Calculated properties

clean Ru(0001), surface Ru atom (bonded to 9 Ru, and to W of the adsorbate; level with the adsorbate-free surface's top heavy atom; one of 2 alike) beside the adsorbed product of the step WCl4* → WCl3* + Cl* (earlier: WCl5 dissociates at its bond to Cl), coverage 0.99 per nm² by RPBE ΔSCF on r²SCAN+rVV10 geometries (remark: its lab check passed, but had no case like this; the product may have lower forms) => BE(Ru 3d5/2) relative to the Fermi edge with single-line experimental calibration 279.74 eV, Ru 3d5/2 binding energy shift relative to the substrate peak -0.26 eV